Calculated properties

According to PET-OMat-S (machine-learned potential), Co2AuSn4 [#166] (remark: without LO-TO splitting) has a top zone-centre optical mode of 197 1/cm.

According to PBEsol, Ba5Sb2OSe [#123] (remark: without LO-TO splitting) has a top zone-centre optical mode of 231 1/cm.

At the SevenNet-0 (machine-learned potential) level, Ti3Pt12Cu [P4/mmm] (remark: without LO-TO splitting) shows a top zone-centre optical mode of 181 1/cm.

At the PBEsol level, K3AlP2 [#15] (remark: without LO-TO splitting) shows a top zone-centre optical mode of 616 1/cm.

According to BEEF-vdW, TlCuSe [#129] (remark: without LO-TO splitting) has a top zone-centre optical mode of 145 1/cm.

According to PET-MAD-S 1.6 (machine-learned potential), Cu2CdSiS3Te [#8] (remark: without LO-TO splitting) has a top zone-centre optical mode of 467 1/cm.

At the SevenNet-l3i5 (machine-learned potential) level, Ga4GeO4 [#36] (remark: without LO-TO splitting) shows a top zone-centre optical mode of 588 1/cm.

At the MACE-MPA-0 (machine-learned potential) level, BiAlPAs [#25] (remark: without LO-TO splitting) shows a top zone-centre optical mode of 331 1/cm.

At the rVV10 level, C9H6FeO8 [P-1] (at 1.5 GPa) (remark: without LO-TO splitting) shows a top zone-centre optical mode of 3127 1/cm.

At the PBEsol level, Pb4Sn2STe5 [#156] (remark: without LO-TO splitting) shows a top zone-centre optical mode of 181 1/cm.

At the PET-OMAD-S (machine-learned potential) level, Cu2HgPbS3Se [#8] (remark: without LO-TO splitting) shows a top zone-centre optical mode of 280 1/cm.

According to PBEsol, Ni12AlSi3 [P4/mmm] (remark: without LO-TO splitting) has a top zone-centre optical mode of 347 1/cm.

At the PBEsol level, Au2BiSe [#166] (remark: without LO-TO splitting) shows a top zone-centre optical mode of 122 1/cm.

According to PBEsol+D3(BJ), AgIn3P2Te2 [#115] (remark: without LO-TO splitting) has a top zone-centre optical mode of 312 1/cm.

At the r2SCAN level, MnCo2Fe9 [#123] (remark: doubtful: it relaxed to a cell whose proportions differ from the given one's by over 8%; without LO-TO splitting) shows a top zone-centre optical mode of 339 1/cm.

At the GFN1-xTB (tight binding) level, Pb3CdSe4 [#139] (remark: without LO-TO splitting) shows a top zone-centre optical mode of 174 1/cm.

According to EAM (force field), FePtAl2 [#123] (remark: without LO-TO splitting) has a top zone-centre optical mode of 307 1/cm.

At the SevenNet-l3i5 (machine-learned potential) level, PdCo4 [#12] (remark: without LO-TO splitting) shows a top zone-centre optical mode of 259 1/cm.

According to PET-OMat-S (machine-learned potential), Zr2HfCu3 [#123] (remark: without LO-TO splitting) has a top zone-centre optical mode of 162 1/cm.

According to PBEsol, PbSbNO2 [#123] (remark: without LO-TO splitting) has a top zone-centre optical mode of 764 1/cm.

At the SevenNet-l3i5 (machine-learned potential) level, LiKPb2Cl6 [R3] (remark: without LO-TO splitting) shows a top zone-centre optical mode of 217 1/cm.

According to SevenNet-0 (machine-learned potential), TaVSi [#129] (remark: without LO-TO splitting) has a top zone-centre optical mode of 416 1/cm.

According to PBEsol, LiMgPtBi [#216] (remark: without LO-TO splitting) has a top zone-centre optical mode of 296 1/cm.

At the PET-OMat-S (machine-learned potential) level, LiSeAsS [#8] (remark: without LO-TO splitting) shows a top zone-centre optical mode of 396 1/cm.